Calculated properties

Q: What does r2SCAN give for Ni2Pt3Ag (space group P-3m1)?
A: The average Bader volume per Ni atom is 10.6 Å³, the average Bader volume per Pt atom is 16.7 Å³ and the average Bader volume per Ag atom is 14.8 Å³.

Task: estimate the r2SCAN+rVV10 result for potassium cadmium trichloride (space group #62).
Answer: average Bader volume per K atom 20.3 Å³, average Bader volume per Cd atom 15.9 Å³ and average Bader volume per Cl atom 29.7 Å³

Q: What does r2SCAN give for zinc blende beryllium telluride?
A: The average Bader volume per Be atom is 3.0 Å³ and the average Bader volume per Te atom is 42.2 Å³.

Task: estimate the r2SCAN result for CrB-type strontium monosilicide.
Answer: average Bader volume per Sr atom 21.4 Å³ and average Bader volume per Si atom 34.0 Å³

Q: What does r2SCAN give for La3Rh4Sb4 (space group #71)?
A: The average Bader volume per La atom is 22.5 Å³, the average Bader volume per Rh atom is 22.5 Å³ and the average Bader volume per Sb atom is 25.4 Å³.

Q: What does r2SCAN give for Ca3N6Nb2Zr (space group #12)?
A: The average Bader volume per Ca atom is 11.3 Å³, the average Bader volume per Zr atom is 10.9 Å³, the average Bader volume per Nb atom is 10.9 Å³ and the average Bader volume per N atom is 13.8 Å³.

Q: What does r2SCAN give for CoCs2H6Na (space group #164)?
A: The average Bader volume per Cs atom is 42.0 Å³, the average Bader volume per Na atom is 10.2 Å³, the average Bader volume per Co atom is 11.5 Å³ and the average Bader volume per H atom is 12.1 Å³.

Q: What does r2SCAN give for C2Nb4Rh (space group #63)?
A: The average Bader volume per Nb atom is 13.3 Å³, the average Bader volume per Rh atom is 20.9 Å³ and the average Bader volume per C atom is 11.8 Å³.

Q: What does r2SCAN give for Mn2Rh (space group #62)?
A: The average Bader volume per Mn atom is 11.9 Å³ and the average Bader volume per Rh atom is 18.2 Å³.

Q: What does r2SCAN+rVV10 give for La5Te5S (space group C2/m)?
A: The average Bader volume per La atom is 24.1 Å³, the average Bader volume per Te atom is 45.5 Å³ and the average Bader volume per S atom is 31.9 Å³.

Task: estimate the r2SCAN result for Al9Ir3Sr2 (space group #63).
Answer: average Bader volume per Sr atom 17.4 Å³, average Bader volume per Ir atom 39.7 Å³ and average Bader volume per Al atom 10.4 Å³

Q: What does r2SCAN+rVV10 give for Cs2TiS3 (space group Cmcm)?
A: The average Bader volume per Cs atom is 37.3 Å³, the average Bader volume per Ti atom is 9.6 Å³ and the average Bader volume per S atom is 33.2 Å³.

Task: estimate the r2SCAN result for MgSe5Y4 (space group #87).
Answer: average Bader volume per Y atom 16.3 Å³, average Bader volume per Mg atom 6.2 Å³ and average Bader volume per Se atom 32.4 Å³

Task: estimate the r2SCAN result for Cu4MgZn8 (space group #87).
Answer: average Bader volume per Mg atom 5.7 Å³, average Bader volume per Cu atom 15.1 Å³ and average Bader volume per Zn atom 13.6 Å³

Q: What does r2SCAN give for BiPO4 (space group P21/m)?
A: The average Bader volume per Bi atom is 17.9 Å³, the average Bader volume per P atom is 2.8 Å³ and the average Bader volume per O atom is 15.2 Å³.

Task: estimate the r2SCAN result for As2CoNiS2 (space group #4).
Answer: average Bader volume per Ni atom 10.8 Å³, average Bader volume per Co atom 10.4 Å³, average Bader volume per As atom 16.7 Å³ and average Bader volume per S atom 17.4 Å³

Q: What does r2SCAN+rVV10 give for AuF6H (space group #5)?
A: The average Bader volume per Au atom is 11.4 Å³, the average Bader volume per H atom is 0.8 Å³ and the average Bader volume per F atom is 13.5 Å³.

Task: estimate the r2SCAN result for CaMn2O5S2Sr3 (space group #119).
Answer: average Bader volume per Sr atom 16.6 Å³, average Bader volume per Ca atom 15.2 Å³, average Bader volume per Mn atom 8.6 Å³, average Bader volume per O atom 12.7 Å³ and average Bader volume per S atom 34.7 Å³

Q: What does r2SCAN give for NbPdV (space group #2)?
A: The average Bader volume per Nb atom is 15.8 Å³, the average Bader volume per V atom is 12.6 Å³ and the average Bader volume per Pd atom is 17.6 Å³.

Q: What does r2SCAN give for Np2O12Rb5 (space group #12)?
A: The average Bader volume per Rb atom is 27.0 Å³, the average Bader volume per Np atom is 12.6 Å³ and the average Bader volume per O atom is 16.3 Å³.

Q: What does r2SCAN give for Al3Fe2La (space group #63)?
A: The average Bader volume per La atom is 23.9 Å³, the average Bader volume per Fe atom is 20.7 Å³ and the average Bader volume per Al atom is 14.2 Å³.

Task: estimate the r2SCAN+U result for CaNi7O12 (space group Im-3).
Answer: average Bader volume per Ca atom 10.7 Å³, average Bader volume per Ni atom 7.5 Å³ and average Bader volume per O atom 10.0 Å³

Q: What does r2SCAN give for hexagonal BaSe3V?
A: The average Bader volume per Ba atom is 27.3 Å³, the average Bader volume per V atom is 9.9 Å³ and the average Bader volume per Se atom is 30.0 Å³.

Task: estimate the r2SCAN result for Au2In4Sc5 (space group #55).
Answer: average Bader volume per Sc atom 12.5 Å³, average Bader volume per Au atom 27.9 Å³ and average Bader volume per In atom 29.1 Å³

Task: estimate the r2SCAN+rVV10 result for Br2NbSSe (space group #2).
Answer: average Bader volume per Nb atom 12.8 Å³, average Bader volume per Se atom 27.3 Å³, average Bader volume per S atom 23.3 Å³ and average Bader volume per Br atom 31.6 Å³

Q: What does r2SCAN+rVV10 give for BrCl2La (space group #11)?
A: The average Bader volume per La atom is 19.9 Å³, the average Bader volume per Br atom is 34.0 Å³ and the average Bader volume per Cl atom is 27.1 Å³.

Task: estimate the r2SCAN result for La2MgNi (space group #123).
Answer: average Bader volume per La atom 26.9 Å³, average Bader volume per Mg atom 29.8 Å³ and average Bader volume per Ni atom 23.7 Å³

Task: estimate the r2SCAN result for CsCl-type AuMg.
Answer: average Bader volume per Mg atom 5.7 Å³ and average Bader volume per Au atom 29.3 Å³

Task: estimate the r2SCAN result for Pd3Sc2Ti (space group #65).
Answer: average Bader volume per Sc atom 11.2 Å³, average Bader volume per Ti atom 10.1 Å³ and average Bader volume per Pd atom 23.8 Å³

Q: What does r2SCAN give for Hf2In (space group #194)?
A: The average Bader volume per Hf atom is 19.3 Å³ and the average Bader volume per In atom is 26.1 Å³.

Task: estimate the r2SCAN result for Zr2Fe3Co (space group R-3m).
Answer: average Bader volume per Zr atom 14.4 Å³, average Bader volume per Fe atom 14.8 Å³ and average Bader volume per Co atom 15.4 Å³

Task: estimate the r2SCAN+rVV10 result for scandium(III) selenide (space group #11).
Answer: average Bader volume per Sc atom 10.8 Å³ and average Bader volume per Se atom 33.3 Å³